Simulation summary

[rev-vdW-DF2] bond scission in (CH3)2NNH2* to give N(CH3)2* and NH2* on Mo(110) with a pre-existing (CH3)3CN adlayer of density 2.9 nm⁻², 1.75 nm² of surface per periodic cell (remark: this method missed its lab check on clean surfaces' barriers; the clean surface's cell may differ in width): ΔEa,app (covered − clean), with gas-phase reference states = 1.28 eV
[rev-vdW-DF2] the reaction Si2Cl6* → 2 SiCl3* on Si-terminated CoSi2(111) precovered with 1.3 iPr-amd per nm², 1.49 nm² cell, iPr-amd: N,N'-diisopropylacetamidinate (remark: this method missed its lab check on clean surfaces' barriers; only an estimate, as no saddle converged; the clean surface's cell may differ in width; the clean surface's value is doubtful; it binds differently on the clean surface): ΔEa,app (covered − clean), with gas-phase reference states = 0.36 eV
[rev-vdW-DF2] reaction Ni(iPr-amd)2* → Ni(CH3CH(CH3)NC(CH2)NCH(CH3)CH3)(iPr-amd)* + H* on Ni/Si-terminated NiSi(111) precovered with 0.6 iPr-amd per nm², 1.54 nm² cell, iPr-amd: N,N'-diisopropylacetamidinate (remark: this method missed its lab check on clean surfaces' barriers; the clean surface was searched harder than the layer; it binds differently on the clean surface): ΔEa,app (covered − clean), with gas-phase reference states = 1.52 eV
[optB88-vdW//rev-vdW-DF2] CH3CH2OH(ads) → CH3CHOH(ads) + H(ads) on chd-precovered (1.9 nm⁻²) Ru(0001), 1.59 nm² cell, chd: 1,3-cyclohexadiene (remark: the same calculation in rev-vdW-DF2 missed its lab check on clean surfaces' barriers; the clean surface's cell may differ in width): ΔEa,app (covered − clean), with gas-phase reference states = 0.14 eV
[rev-vdW-DF2] reaction Rh(acac)(cod)* → Rh(acac)* + cod* on Rh(111) precovered with 1.3 acac per nm², 1.57 nm² cell, acac: acetylacetonate, cod: 1,5-cyclooctadiene (remark: this method missed its lab check on clean surfaces' barriers; the clean surface's value is doubtful; it binds differently on the clean surface): ΔEa,app (covered − clean), with gas-phase reference states = 1.03 eV
[rev-vdW-DF2] dissociation of adsorbed Al(CH3)2Cl into adsorbed Al(CH3)2 and Cl on the F-covered, Al-terminated Al3Ti(110) surface (15.0 F nm⁻²), 1.4 nm² of surface per periodic cell (remark: this method missed its lab check on clean surfaces' barriers; the layer has a lower arrangement that the search missed; the surface itself rearranges; the layer rearranges into a higher form than its reference, and a lower one may exist; may include a further rebuilding of the surface; only an estimate, as no saddle converged; it binds differently on the clean surface; the clean surface's value is doubtful): ΔEa,app (covered − clean), with gas-phase reference states = 0.06 eV
[r2SCAN+rVV10//rev-vdW-DF2] reaction Rh(Cp)* → Rh(cyclo[CCHCHCHCH])* + H* on Al/Rh-terminated RhAl(110) precovered with 4.9 AlCl per nm², 1.01 nm² of surface per periodic cell (remark: the same calculation in rev-vdW-DF2 missed its lab check on clean surfaces' barriers): ΔEa,app (covered − clean), with gas-phase reference states = -1.22 eV
[rev-vdW-DF2] dissociation of adsorbed AlH(CH3)2 into Al(CH3)2* and H* on the Al/Sc-terminated (111) surface of Al3Sc at a Cp precoverage of 3.0 nm⁻², 2.03 nm² of surface per periodic cell (remark: this method missed its lab check on clean surfaces' barriers; the surface itself rearranges; may include a further rebuilding of the surface; the clean surface was searched harder than the layer; the clean surface's cell may differ in width): ΔEa,app (covered − clean), with gas-phase reference states = 0.42 eV
[r2SCAN+rVV10//rev-vdW-DF2] elementary step NbBr5(ads) + Si(ads) → NbBr4(ads) + SiBr(ads) on Si-terminated NbSi2(10-12) at a precoverage of 13.7 Si nm⁻², 1.53 nm² of surface per periodic cell (remark: the same calculation in rev-vdW-DF2 missed its lab check on clean surfaces' barriers; the layer has a lower arrangement that the search missed; the surface itself rearranges): ΔEa,app (covered − clean), with gas-phase reference states = 1.39 eV
[optB88-vdW//rev-vdW-DF2] dissociation of adsorbed Al(CH3)2Cl into adsorbed Al(CH3)2 and Cl on the Br-covered, Al-terminated Al3Ta(110) surface (7.2 Br nm⁻²), 1.4 nm² of surface per periodic cell (remark: the same calculation in rev-vdW-DF2 missed its lab check on clean surfaces' barriers; the layer has a lower arrangement that the search missed; the surface itself rearranges; counts from the reactant's rearranged layer; may include a further rebuilding of the surface; the clean surface was searched harder than the layer; it binds differently on the clean surface; the clean surface's value is doubtful): ΔEa,app (covered − clean), with gas-phase reference states = 0.81 eV
[optB88-vdW//rev-vdW-DF2] the reaction SiH2I2* → SiHI2* + H* on Co/Si-terminated CoSi(100) precovered with 20.5 Co per nm², 1.17 nm² cell (remark: the same calculation in rev-vdW-DF2 missed its lab check on clean surfaces' barriers; the saddle is mainly another motion than the bond's breaking; it binds differently on the clean surface; the clean surface's value is doubtful; further bonds break past the saddle): ΔEa,app (covered − clean), with gas-phase reference states = 0.47 eV
[optB88-vdW//rev-vdW-DF2] reaction Ir(C2H4)2(acac)* → Ir(C2H4)(acac)* + C2H4* on Ir(111) precovered with 23.0 B per nm², 1.61 nm² cell, acac: acetylacetonate (remark: the same calculation in rev-vdW-DF2 missed its lab check on clean surfaces' barriers; the layer has a lower arrangement that the search missed; the search may have missed a lower arrangement of the layer; DFT didn't follow the whole path; the clean surface's value is doubtful; it binds differently on the clean surface): ΔEa,app (covered − clean), with gas-phase reference states = 0.17 eV
[RPBE//rev-vdW-DF2] AlH(CH3)2* → AlH(CH3)* + CH3* step on Al-terminated θ-CuAl2(001) at a pre-coverage of 2.2 Me2NCH2CH(Me)O per nm², 1.83 nm² cell, dmap: 1-dimethylamino-2-propoxide (remark: the surface itself rearranges; the layer rearranges into a higher form than its reference, and a lower one may exist; it binds differently on the clean surface; the clean surface's cell may differ in width): ΔEa,app (covered − clean), with gas-phase reference states = 1.63 eV
[RPBE//rev-vdW-DF2] surface reaction H2O_ad → OH_ad + H_ad on Si-terminated WSi2(112) (tetragonal phase) in the presence of 14.5 coadsorbed O per nm², 1.24 nm² of surface per periodic cell (remark: the layer has a lower arrangement that the search missed; the surface itself rearranges; the layer rearranges into a higher form than its reference, and a lower one may exist; may include a further rebuilding of the surface; only an estimate, as no saddle converged): ΔEa,app (covered − clean), with gas-phase reference states = 0.46 eV
[optB88-vdW//rev-vdW-DF2] the reaction Ni(iPr-dad)2* → Ni(iPr-dad)* + iPr-dad* on Al/Ni-terminated NiAl(110) precovered with 1.8 CH3CH(CH2)CH3 per nm², 1.64 nm² cell, iPr-dad: 1,4-diisopropyl-1,4-diazabutadiene (remark: the same calculation in rev-vdW-DF2 missed its lab check on clean surfaces' barriers; DFT didn't follow the whole path; the clean surface's value is doubtful): ΔEa,app (covered − clean), with gas-phase reference states = 0.00 eV
[RPBE//rev-vdW-DF2] dissociation of TiBr4* into TiBr3* and Br* on the Si-terminated C54 TiSi2(111) surface precovered with 17.6 H atoms/nm², 1.36 nm² of surface per periodic cell (remark: the layer has a lower arrangement that the search missed; the surface itself rearranges; the search may have missed a lower arrangement of the layer; may include a further rebuilding of the surface; it binds differently on the clean surface): ΔEa,app (covered − clean), with gas-phase reference states = 0.86 eV
[RPBE//rev-vdW-DF2] the reaction SiH3Cl* → SiH3* + Cl* on Si-terminated tetragonal MoSi2(112) precovered with 1.8 C6H6 per nm², 1.65 nm² cell (remark: the clean surface's cell may differ in width): ΔEa,app (covered − clean), with gas-phase reference states = 0.33 eV
[r2SCAN+rVV10//rev-vdW-DF2] the reaction AlH(CH3)2* → AlH(CH3)* + CH3* on Al-terminated RuAl(100) precovered with 2.5 (EtCp) per nm², 1.61 nm² cell (remark: the same calculation in rev-vdW-DF2 missed its lab check on clean surfaces' barriers; the barrier may be too high, as the path starts above the reactants' lowest state; the layer rearranges into a higher form than its reference, and a lower one may exist; the search may have missed a lower arrangement of the layer; the barrier may be too low, as DFT didn't follow the whole path; the clean surface's cell may differ in width): ΔEa,app (covered − clean), with gas-phase reference states = 1.97 eV
[RPBE//rev-vdW-DF2] the reaction SiH4* → SiH3* + H* on Si-terminated PtSi(011) (axes b < a < c) precovered with 17.7 Pt per nm², 1.58 nm² cell (remark: the saddle has no imaginary mode on a rigid slab; it binds differently on the clean surface): ΔEa,app (covered − clean), with gas-phase reference states = -0.32 eV
[optB88-vdW//rev-vdW-DF2] elementary step IrCl(CO)3* → Ir(CO)3* + Cl* on the Ir-precovered (19.1 per nm²) Si-terminated IrSi(011) surface, axes b < a < c, 1.57 nm² of surface per periodic cell (remark: the same calculation in rev-vdW-DF2 missed its lab check on clean surfaces' barriers; the clean surface's value is doubtful; it binds differently on the clean surface): ΔEa,app (covered − clean), with gas-phase reference states = -0.89 eV
[optB88-vdW//rev-vdW-DF2] dissociation of adsorbed SiH2I2 into adsorbed SiH2I and I on the Ni-covered, Si-terminated NiSi2(111) surface (15.6 Ni nm⁻²), 1.15 nm² of surface per periodic cell (remark: the same calculation in rev-vdW-DF2 missed its lab check on clean surfaces' barriers; it binds differently on the clean surface): ΔEa,app (covered − clean), with gas-phase reference states = -1.95 eV
[optB88-vdW//rev-vdW-DF2] reaction MoO2Cl2* + Si* → MoO2Cl* + SiCl* on Si-terminated Mo3Si(110) precovered with 11.8 O per nm², 1.35 nm² of surface per periodic cell (remark: the same calculation in rev-vdW-DF2 missed its lab check on clean surfaces' barriers; the layer has a lower arrangement that the search missed; the barrier may be too high, as the path starts above the reactants' lowest state; the surface itself rearranges; the layer rearranges into a higher form than its reference, and a lower one may exist): ΔEa,app (covered − clean), with gas-phase reference states = 5.02 eV
[rev-vdW-DF2] reaction H2* → 2 H* on CH3-precovered (8.8 nm⁻²), Al/Ir-terminated IrAl(110), 1.02 nm² of surface per periodic cell (remark: this method missed its lab check on clean surfaces' barriers; the barrier may be too low, as DFT didn't follow the whole path; the clean surface's value is doubtful; it binds differently on the clean surface): ΔEa,app (covered − clean), with gas-phase reference states = 1.22 eV